Calculated properties

[optB88-vdW//rev-vdW-DF2] elementary step CH₃CH₂I* ⟶ C₂H₅* + I* on an Ir(111) surface precovered with hexafluoroacetylacetonate at 1.9 nm⁻², 1.61 nm² cell, hfac: hexafluoroacetylacetonate (remark: the same calculation in rev-vdW-DF2 missed its lab check on clean surfaces' barriers; any barrier to entering the layer is left out; further bonds break past the saddle): ETS relative to the gas-phase reactant = -0.98 eV
[rev-vdW-DF2] the reaction Cu(hfac)2* → Cu(CF3C(O)CC(CF3)O)(hfac)* + H* on Al-terminated θ-CuAl2(001) precovered with 1.6 CH3CH(CH2)CH3 per nm², 1.83 nm² cell, hfac: hexafluoroacetylacetonate (remark: this method missed its lab check on clean surfaces' barriers; the layer has a lower arrangement that the search missed; the surface itself rearranges; the layer rearranges into a lower form than its reference): ETS relative to the gas-phase reactant = -3.78 eV, transition-state energy relative to that on the clean surface, both referenced to the gas phase = 0.14 eV
[optB88-vdW//rev-vdW-DF2] elementary step HCOOH* ⟶ COOH* + H* on a Rh(111) surface precovered with hexafluoroacetylacetonate at 1.3 nm⁻², 1.57 nm² cell, hfac: hexafluoroacetylacetonate (remark: the same calculation in rev-vdW-DF2 missed its lab check on clean surfaces' barriers; any barrier to entering the layer is left out): ETS relative to the gas-phase reactant = -0.43 eV
[RPBE//rev-vdW-DF2] elementary step WCl₅* → WCl₄* + Cl* on tetragonal WSi₂(112) (Si termination) with N(CH₃)₂ pre-adsorbed at 3.2 per nm², slab cell with a surface area of 1.24 nm² (remark: only an estimate, as no saddle converged): ETS relative to the gas-phase reactant = 0.93 eV, transition-state energy relative to that on the clean surface, both referenced to the gas phase = 2.28 eV